Calculated properties

Task: estimate the r²SCAN result for CoPt₂Zn (space group Pmmm, no. 47).
Answer: ΔE_f -0.4 eV/atom

Task: estimate the r²SCAN result for Nb₂CrFe (space group Fm3̄m, no. 225).
Answer: distance between the nearest niobium and chromium atoms 2.66 Å and distance between the nearest niobium and iron atoms 2.66 Å